Simulation summary

Task: estimate the r²SCAN on r²SCAN+rVV10 geometries result for the reaction Si-O + H2 → Si-H + H-O of one molecule with one Si-O bond in a-HfSiO4 (at one 1.62 Å bond picked as typical, with the attacked Si bonded to 4 O, and the leaving O to 2 Si at an angle of 133° to the bond) (remark: the same calculation in r2SCAN+rVV10 missed its lab check on reaction energies; a learned potential made the glass; other bonds change too; the search is unsure in glasses with a metal).
Answer: product-state energy with the free molecule plus empty glass as the zero of energy (negative = more stable) 1.43 eV

Q: What does PBEsol ΔSCF on r²SCAN+rVV10 geometries give for a Hf atom (bonded to 4 I, and to 4 Mo of the surface) of intact adsorbed HfI4 on adsorbate-free Mo (110) facet (coverage 0.89 per nm²) (remark: its lab check passed, but had no case like this; partly dissociated, with a bond stretched by over 18%; its calibration, in a metal, may not carry over; less sure for a transition metal in a compound)?
A: The Hf 4f7/2 binding energy (referenced to the Fermi level, calibrated to one measured line) is 15.01 eV.

Task: estimate the ωB97M-V/SMD//B3LYP-D4 result for the first transition state in the aqueous cleavage of the Ti-N bond of Ti(OOH)(OH)2-NHTi(OH)3 (a cluster model of titanium nitride in peroxide) by HF (3 further explicit waters, etchant at 1 mol/L, a path on which the metal first binds the new group; at this point: Ti-F forms and H transfer).
Answer: WBI of the Ti–N bond to the leaving group 0.54, IAO-derived charge of the titanium center 1.48 e and IAO atomic charge on the departing N atom -0.94 e

Q: What does HSE06 on r²SCAN geometries give for an interstitial Zn in organosilicate glass (SiCOH) with CH2 making up a quarter of the inter-silicon bridges (charge 0, mean over cells) (remark: not checked against measurements; the glass is a bond-switching model)?
A: The energy barrier to migrate 10 Å from the most stable site is 2.92 eV.

Q: What does r²SCAN + SOC give for LiIr3 (space group Imm2) (r2SCAN structure, axes a < c < b)?
A: The mean Fermi velocity v_F is 5.49 ×10⁵ m/s.

Task: estimate the rev-vdW-DF2 result for Al–H bond cleavage in adsorbed AlH on W(110), leaving Al* and H* (remark: this method missed its lab check).
Answer: activation energy from the adsorbed reactant 0.04 eV

Task: estimate the harmonic transition-state theory on rev-vdW-DF2 result for the reaction cyclo[CH2CH2CH2CHCH]* → cyclo[CH2CH2CHCHCH]* + H* on N-terminated ε-TaN(10-11) (remark: this method missed its lab check on barriers).
Answer: log10(k_f/s⁻¹) at 200 °C 7.4, log10(k_f/s⁻¹) at 300 °C 8.3, log10(k_f/s⁻¹) at 400 °C 9.1, base-10 logarithm of the per-site reverse rate constant in s⁻¹ at 300 °C and unit coverages 2.8 and log10 of the reactive uptake coefficient per gas-surface collision at T = 300 °C 0.0

Task: estimate the optB88-vdW//r²SCAN+rVV10 result for MoCl5 adsorbed on a full inhibitor layer of aniline (bound by aniline + OH* → C6H6N* + H2O; 3.9 per nm²), less one molecule per cell, on amorphous Ta2O5 with 4.7 OH per 100 Å² of surface (1.27 nm² cell) (remark: not checked against measurements; one patch of a glass that a learned potential made; the adsorbed precursor is ionized, so this holds only at about one per cell; the slab has a lower form).
Answer: adsorption energy of the intact molecule, negative when bound -1.10 eV

Task: estimate the a collision-limit estimate on ωB97M(2)//PBE0-D3(BJ) result for the gas-phase reaction La(SMe)3 → La(SMe)2 + SMe (remark: not checked against measurements).
Answer: log10 of an upper bound on the high-pressure rate constant in s⁻¹ at 200 °C -21.4, log10 of an upper bound on the high-pressure rate constant in s⁻¹ at 300 °C -14.3 and log10 of an upper bound on the high-pressure rate constant in s⁻¹ at 400 °C -9.2

Q: What does rev-vdW-DF2 give for the reaction Ru(dmbd)* → Ru* + dmbd* on Ru(10-15) (dmbd: 2,3-dimethylbutadiene)?
A: The r(Ru···C) of the scissile bond in the transition structure is 2.27 Å, the TS imaginary mode frequency with a frozen slab (absolute value) is 81 cm-1, the Q_ads^TS (Bader, net) is -0.33 e and the zero-point energy correction to the forward activation energy is 0.00 eV.

Q: What does LAK on r²SCAN geometries give for a Ga atom (bonded to 5 O at 1.86 to 2.12 Å) in amorphous InGaZnO4 (defect-free, quenched sample 8) (remark: such values missed their lab check; a learned potential made the glass)?
A: The gallium-71 quadrupolar coupling C_Q is -19.0 MHz.

Q: What does harmonic transition-state theory on optB88-vdW//rev-vdW-DF2 give for the elementary step TiNF3* → TiNF2* + F* at the N/Ti-terminated (100) surface of TiN (remark: the same calculation in rev-vdW-DF2 missed its lab check on barriers)?
A: The log10(k_f/s⁻¹) at 200 °C is -1.8, the log10(k_f/s⁻¹) at 300 °C is 0.8, the log10(k_f/s⁻¹) at 400 °C is 2.7 and the base-10 logarithm of the per-site reverse rate constant in s⁻¹ at 300 °C and unit coverages is 5.5.

Q: What does PBE0-D3(BJ)//ωB97X-D3(BJ) give for the gas-phase dissociative ionization e⁻ + TaEtCl3 → TaCl3⁺ + C2H5 + 2 e⁻ (remark: not checked against measurements)?
A: The thermochemical onset at 0 K is 10.24 eV.

Task: estimate the HSE06 hybrid DFT result for monoclinic (P21/c) ZrO2 with La on 12.5% of the cation sites and compensating vacancies on 3.12% of the O sites, with the dopants clustered on neighbouring sites (stress-free, Zr28La4O62 cell) (remark: a more distorted form of the stress-free monoclinic phase is lower).
Answer: average low-frequency dielectric constant at constant strain 23.0, lowest principal static dielectric constant at constant strain 20.3, intermediate principal component of the static permittivity tensor (clamped) 23.4 and largest principal static ε_r at constant strain 25.3

Q: What does transition-state theory on r²SCAN+rVV10 (no better than guessing on published processes) give for the initial uptake of RuO4 after the inhibitor methanesulfonic acid (100 Pa; a layer with a one-molecule gap in each cell wherever it stays, which leaves SiOCH with none) on clean Cu(111) vs. SiOCH modelled as methylated a-SiO2 with 2.8 Si-CH3/nm² and 1.4 OH/nm² (precursor at 10 Pa) (remark: this method missed its lab check on sticking probabilities; first steps on ideal surfaces, not a film's selectivity; one patch of a glass that a learned potential made; the slab may have a lower form; this approach missed its lab check on selectivity; uptake on Cu(111) is rough; uptake on SiOCH may be too low)?
A: The log10 of the relative uptake rate on Cu(111) versus SiOCH at 150 °C is 13.2 and the log10 of the relative uptake rate on Cu(111) versus SiOCH at 250 °C is 11.5.

Task: estimate the rev-vdW-DF2//r²SCAN+rVV10 result for the reaction O-H* + Ru(cymene)(chd) → O-Ru(chd)(cymene·H)* (Ru(cymene)(chd) = (1,3-cyclohexadiene)(p-cymene)ruthenium) at a full inhibitor layer of bis(dimethylamino)dimethylsilane (bound by SiMe2(NMe2)2 + H* → SiC4H12N* + C2H7N; 2.1 per nm²) on amorphous SiO2 with 4.1 OH per 100 Å² of surface (1.45 nm² cell) (remark: not checked against measurements; one patch of a glass that a learned potential made; the slab has a lower form).
Answer: reaction energy from the separated reactants to the adsorbed products 1.14 eV

Q: What does r²SCAN with HSE06 band edges give for a substitutional F dopant in germanium (in the growth that favours it most, with chemical potentials relative to the elements of -3.29 eV for F and 0 eV for Ge) (remark: an unsure finite-size correction; not converged with the cell's size; not checked against measurements)?
A: The E_f(q = -1, E_F = E_VBM) is 3.42 eV and the E_f(q = -2, E_F = E_VBM) is 4.07 eV.

Q: What does GGA-PBEsol give for the Σ5 (310)[001] symmetric tilt coincidence-site-lattice boundary in CsCl-type NiAl with Zn occupying the Ni site (one solute atom per 0.78 nm²) (remark: not checked against measurements)?
A: The segregation energy at the most stable site, relative to a substitutional site in bulk NiAl (negative = favorable segregation) is -0.63 eV.

Task: estimate the r²SCAN+rVV10//rev-vdW-DF2 result for the decomposition of surface-bound CH2NC(CH3)NC to surface-bound CHNC(CH3)NC and hydrogen adatom on Co(0001) (remark: not checked against measurements).
Answer: Δ_rE for separately adsorbed species 0.02 eV

Q: What does transition-state theory on r²SCAN+rVV10 give for the reaction [C2H3O2]* + Mo(C6H6)2 → [C2H3O2]Mo(C6H6)* + C6H6 at a full inhibitor layer of acetic acid (bound by AcOH + NH2* → C2H3O2* + NH3; 4.3 per nm²), less one molecule per cell, on a-Si3N4 with an areal density of 4.3 per nm² for NH2 and 4.3 per nm² for NH (1.16 nm² cell, gas at 10 Pa) (remark: not checked against measurements; a structure isn't fully relaxed; from a constrained structure, not a true saddle; its edge-sharing tetrahedra may be unusually reactive; one patch of a glass that a learned potential made; the slab has a lower form; the true top may be higher; with estimated vibrations)?
A: The log10 of the reaction probability at 250 °C is -4.0.

Task: estimate the r²SCAN+rVV10//rev-vdW-DF2 result for dissociation of H from adsorbed AlH2(CH3CH(CH3)O), leaving AlH(CH3CH(CH3)O)* with H* also adsorbed, on the Al-terminated (110) facet of Al3Ti (remark: the same calculation in rev-vdW-DF2 missed its lab check).
Answer: activation energy from the adsorbed reactant 0.42 eV and E_TS − E(gas-phase reactant) -2.24 eV

Task: estimate the PBE0-D3(BJ)//ωB97X-D3(BJ) result for the gas-phase dissociative electron attachment e⁻ + GaOCl → GaO + Cl⁻ (remark: not checked against measurements).
Answer: thermochemical onset at 0 K 0.11 eV

Q: What does r²SCAN+rVV10 give for one Al atom on free-standing monolayer h-BN with a four-atom hole (one B and its three neighbours) (where it lands)?
A: The Q_B(Al) is 0.71 e, the m_Hirshfeld(Al) is 0.20 Bohr magnetons, the total spin moment M_tot is 1 Bohr magnetons, the minimum Al–N distance is 2.40 Å and the minimum Al–B distance is 2.40 Å.

Task: estimate the r²SCAN-D4//ωB97X-D3(BJ) result for the gas-phase dissociative electron attachment e⁻ + SiCl4(NHMe2) → SiCl3(NHMe2) + Cl⁻ (remark: not checked against measurements).
Answer: thermochemical onset at 0 K 0.49 eV